linear response in r2SCAN gives Th2PdC2 (space group I4/mmm) an electron-phonon coupling strength of 0.27.